formula; symmetry; case; method; remark; maximum stable charge state [e]
zinc-blende CdTe; F-43m; Pb on Cd's site; DD-RSH-CAM; "a further charge may be stable; a charge may not be stable"; 2